{"compound": "hydroxylated monoclinic ZrO2(-111) with 4.5 bridging OH nm⁻²", "system": "HfCl4 adsorbed on a full inhibitor layer of butanal (bound by butanal + H* → C4H9O*; 3.0 per nm²), 1.33 nm² supercell", "method": "transition-state theory on r2SCAN+rVV10", "remark": "not checked against measurements; with estimated vibrations", "Arrhenius activation energy for molecular desorption (250 °C) [eV]": 1.58, "log10 A (s⁻¹), molecular desorption, 250 °C": 18.3, "log10[k_des,mol (s⁻¹)] at 150 °C": -0.5, "log10[k_des,mol (s⁻¹)] at 250 °C": 3.1, "log10[k_des,mol (s⁻¹)] at 350 °C": 5.5}
{"compound": "4H-silicon carbide", "system": "P_C, 4H phase, +1 charge state, C_3v configuration", "method": "HSE06 at r2SCAN's lattice", "average distance between the defect P atom and 4 neighboring Si atoms [Å]": 2.146}
{"compound": "the reaction chain-C6* → 2 CCC* on Al-terminated Al3Ta(110)", "system": "chain-C6: a chain of bare carbon atoms", "method": "harmonic transition-state theory on r2SCAN+rVV10//rev-vdW-DF2", "remark": "the same calculation in rev-vdW-DF2 missed its lab check on barriers", "log10 of the forward rate constant in s⁻¹ at 200 °C": 1.6, "log10 of the forward rate constant in s⁻¹ at 300 °C": 3.6, "log10 of the forward rate constant in s⁻¹ at 400 °C": 5.0, "log10 of the reverse rate coefficient in s⁻¹ per surface site at 300 °C, for unit coverages of the reacting species": -18.0}
{"compound": "rutile stannic oxide", "space_group": "P4_2/mnm", "system": "Mg_Sn, charge -1, spin 1/2, about Cs symmetry, nucleus: Sn with 6 O at 2.01 to 2.08 Å, 4.66 Å from the atom with the most spin", "method": "HSE06 hybrid DFT", "remark": "the isotropic part lacks core polarization", "isotropic ¹¹⁹Sn hyperfine coupling constant A_iso [MHz]": 17.0, "axial hyperfine parameter b(¹¹⁹Sn) in A∥ = a + 2b [MHz]": 0.34}
{"compound": "gas-phase reaction SbH2(SMe) → SbH2 + SMe", "method": "a collision-limit estimate on CCSD(T)//PBE0-D3(BJ)", "remark": "not checked against measurements", "common logarithm of an upper bound on the high-pressure-limit rate constant in s⁻¹ at 200 °C": -7.4, "common logarithm of an upper bound on the high-pressure-limit rate constant in s⁻¹ at 300 °C": -3.1, "common logarithm of an upper bound on the high-pressure-limit rate constant in s⁻¹ at 400 °C": 0.0}
{"compound": "zinc-blende aluminum arsenide", "space_group": "F-43m", "system": "P_Al, 1 × 10²⁰ neutral defects per cubic centimeter", "method": "PBEsol (partly with r2SCAN force constants) + T-matrix and Boltzmann transport", "remark": "the same calculation in r2SCAN missed its lab check; from a small supercell, whose images affect the defect strongly; the force constants are rough", "mean inverse phonon lifetime at 0.5 THz from defect-induced force-constant changes alone [ns⁻¹]": 0.25, "mean inverse phonon lifetime at 1 THz from defect-induced force-constant changes alone [ns⁻¹]": 5.9, "mean inverse phonon lifetime at 1.5 THz from defect-induced force-constant changes alone [ns⁻¹]": 73, "mean inverse phonon lifetime at 2 THz from defect-induced force-constant changes alone [ns⁻¹]": 170, "mean inverse phonon lifetime at 3 THz from defect-induced force-constant changes alone [ns⁻¹]": 51, "mean inverse phonon lifetime at 4 THz from defect-induced force-constant changes alone [ns⁻¹]": 44}
{"compound": "gaseous OsMe4", "system": "name: tetramethylosmium", "method": "ωB97M-V//ωB97X-D3(BJ)", "ground-state multiplicity": 1}
{"compound": "a-InGaZnO4", "system": "O atom (neighbours Ga at 1.85 Å (which has 4 O), Zn at 1.87 Å (3 O), In at 2.27 Å (6 O), In at 2.39 Å (6 O); 3.02 Å from the defect) at an O vacancy (charge 0; the missing O was bonded to 2 Ga and 1 Zn; nearest metals Ga at 1.6 Å, Ga at 1.6 Å, Zn at 2.0 Å, Zn at 3.8 Å and In at 3.8 Å)", "method": "r2SCAN with a full core hole", "remark": "such values missed their lab check; a learned potential made the glass", "shift in the O K-edge absorption threshold with respect to the same atom without the defect [eV]": -0.53, "change in oxygen K-edge X-ray absorption centroid energy from that of the same atom without the defect [eV]": 0.04}
{"compound": "Cl on O's site in amorphous In-Ga-Zn oxide (In:Ga:Zn = 2:2:1)", "system": "at an O site originally bonded to Zn at 1.91 Å, In at 2.14 Å, In at 2.18 Å, In at 2.25 Å, Fermi level at the conduction band minimum, against ½Cl2 and ½O2", "method": "HISS", "remark": "a learned potential made the glass; not checked against measurements; one site in one model", "E^f (q = +1) [eV]": 2.55, "E^f (q = -1) [eV]": 3.50}
{"compound": "free pair of neutral fluorine and argon atoms", "system": "lowest state found, classical two-body scattering using the repulsive portion of V(R), COM collision energy", "method": "scalar-relativistic CCSD(T)", "remark": "not checked against measurements", "transport cross section at 100 eV [Å²]": 2.17, "transport cross section at 300 eV [Å²]": 1.26, "transport cross section at 1000 eV [Å²]": 0.576, "transport cross section at 3000 eV [Å²]": 0.228}
{"compound": "(101) face of alpha-cristobalite SiO2 carrying 4.9 hydroxyls per square nanometre as single silanols", "system": "C atom (in C2H7AlN; bonded to 3 H and C) of the adsorbed product of the step O-AlEt2* + NH3 → O-AlEt(NH2)* + C2H6 (earlier: AlEt3 monomer binds at O-H and loses Et as C2H6), areal coverage of 0.61 per square nanometer", "method": "HSE06 ΔSCF on r2SCAN+rVV10 geometries", "remark": "not checked against measurements; the product may have lower forms", "E_B(C 1s) − E_B(C 1s of C bonded to 3 H and C in gaseous AlEt3) [eV]": -0.58}
{"compound": "β-silicon nitride", "system": "Ir_i, spin magnetic moments of 1 and 0 μB in charge states 0 and -1, respectively", "method": "HISS", "remark": "such values missed their lab check", "0 K emission peak width (FWHM) for capture of a CBM electron by the 0 charge state [eV]": 0.48}
{"compound": "gas-phase reaction LaEt3 → LaHEt2 + C2H4", "method": "transition-state theory on ωB97M(2)//PBE0-D3(BJ)", "remark": "not checked against measurements; the saddle lies below the separated products", "lg(k∞/s⁻¹) at T = 200 °C": 3.9, "lg(k∞/s⁻¹) at T = 300 °C": 5.6, "lg(k∞/s⁻¹) at T = 400 °C": 6.8}
{"compound": "loss of F⁻ from PtF3 on gas-phase electron attachment to leave neutral PtF2", "method": "PBE0-D3(BJ)//ωB97X-D3(BJ)", "remark": "not checked against measurements", "0 K thermochemical threshold energy [eV]": -0.96}
{"compound": "perovskite SrTiO3 with 7 Sn for Ti in 8 formula units", "system": "one quasi-random cell, stress-free, space group P-1, pseudocubic axes a ≤ b ≤ c", "method": "DFT-LDA", "remark": "the same calculation in r2SCAN+rVV10 missed its lab check; omits the quantum motion that keeps real SrTiO3 non-polar", "soft-mode wavenumber along a [cm⁻¹]": 149, "soft-mode frequency ω_s in the b direction [cm⁻¹]": 218, "soft-mode frequency ω_s in the c direction [cm⁻¹]": 247, "Δε_soft/ε_ion along a": 0.16, "fraction of the b-axis ionic permittivity due to the soft mode": 0.11, "ratio of the soft-mode dielectric strength to the ionic permittivity along c": 0.10}
{"compound": "conversion of adsorbed CCH2CHC and adsorbed oxygen into adsorbed CCHCHC and adsorbed OH on Rh(211)", "method": "r2SCAN+rVV10//rev-vdW-DF2", "remark": "the same calculation in rev-vdW-DF2 missed its lab check; the slab's lower magnetic state isn't used", "E_a relative to separately adsorbed reactants [eV]": 0.93}
{"compound": "AlN(0001) with a mixed 3:1 NH2:NH3 termination, one group on every top Al atom", "system": "reaction MoO2Br2 → MoO2Br2* (in which the surface's N-H bond parts), 1.00 nm² supercell", "method": "HSE06-D3(BJ)//r2SCAN+rVV10", "remark": "not checked against measurements; the polar slab has an unscreened field", "E(adsorbed products) − E(separated reactants), with the surface annealed [eV]": -1.03}
{"compound": "amorphous In-Zn oxide (In:Zn = 1:1)", "system": "Zn atom (neighbours O at 1.96, 1.98 and 2.15 Å; H at 1.61 Å; nearest metal Zn at 2.89 Å; 1.61 Å from the defect) at an O vacancy holding two H (charge 0; as two H on metals; the missing O was bonded to 2 In and 1 Zn; nearest metals Zn at 1.9 Å, In at 2.0 Å, In at 2.1 Å, In at 3.1 Å and In at 3.4 Å)", "method": "LAK on r2SCAN geometries", "remark": "such values missed their lab check; a learned potential made the glass; includes a lasting rearrangement of the glass", "⁶⁷Zn NMR quadrupolar coupling parameter C_Q [MHz]": 33.7, "asymmetry parameter of the nuclear quadrupole interaction": 0.23}
{"compound": "a-AlOF", "system": "reaction Al(HCOO)* + F* + HCOOH(g) → Al(HCOO)2* + HF(g) at a top Al atom (originally bonded to 4 F and 2 O), surface: rebuilt, cell area: 1.39 nm²", "method": "rev-vdW-DF2//r2SCAN+rVV10", "remark": "not checked against measurements; a state may be metastable; one site of one small amorphous model", "reaction energy of ligand uptake [eV]": 0.14}
{"compound": "aqueous cleavage of the Si-O bond of SiH-O at a corner of the cage Si4O6, whose other corners bear H (a cluster model of hydrogen silsesquioxane) by water", "system": "3 additional explicit water molecules, pure water, associative mechanism", "method": "r2SCAN-D4/SMD//B3LYP-D4", "remark": "this method missed its lab check; in ωB97M-V/SMD it lies below a neighboring minimum, so is no barrier from that side", "Gibbs energy ΔG at 25 °C of transition state 2 (2 hydrogen transfers) referenced to infinitely separated reactants [kJ mol⁻¹]": 33.6, "Gibbs energy ΔG at 25 °C of the third TS referenced to the separated reactants (Si–O bond rupture accompanied by 2 hydrogen transfers) [kJ mol⁻¹]": 36.3}
{"compound": "solid Cr(C8H10)(CO)3 (C8H10 has SMILES Cc1cccc(C)c1)", "system": "crystalline molecular solid, P21/m symmetry, primitive-cell Z = 2", "method": "rev-vdW-DF2", "remark": "this method missed its lab check on differences between like compounds; probably too high, as the crystal has no thermal expansion or disorder", "molar entropy of sublimation at T = 298 K and p = 1 bar [J/(mol K)]": 208}
{"compound": "normal Si-Si bond near the interface between SiO2 and Si0.75Ge0.25(001) strained to the Si lattice constant", "system": "1.6 Å into the Si0.75Ge0.25 from interface 1, total charge 0, reaction: Si-Si + H2 → Si-H + H-Si", "method": "r2SCAN + transition-state theory with a kT/h prefactor", "remark": "one path at one site in one model; the reactants have a lower arrangement; not checked against measurements", "common logarithm of the forward rate coefficient in s⁻¹, with zero-point correction, at 125 °C": -5.7, "common logarithm of the forward rate coefficient in s⁻¹, with zero-point correction, at 400 °C": 2.1}
{"compound": "gaseous Si(NHEt)(NMe2)3", "method": "PBE0-D3(BJ)", "molecular dipole [D]": 0.36, "HOMO level [eV]": -5.85, "calculated HOMO-LUMO separation [eV]": 5.60, "vibrational zero-point energy [kJ mol⁻¹]": 873.6, "S°(298 K) [J/(mol K)]": 573, "harmonic vibrational frequency of the most intense IR band [cm⁻¹]": 2974}
{"compound": "gas-phase reaction SeH(vinyl) → SeH + vinyl", "method": "a collision-limit estimate on ωB97M-V//PBE0-D3(BJ)", "remark": "not checked against measurements", "common logarithm of an upper bound on the high-pressure-limit rate constant in s⁻¹ at 200 °C": -15.4, "common logarithm of an upper bound on the high-pressure-limit rate constant in s⁻¹ at 300 °C": -9.6, "common logarithm of an upper bound on the high-pressure-limit rate constant in s⁻¹ at 400 °C": -5.5}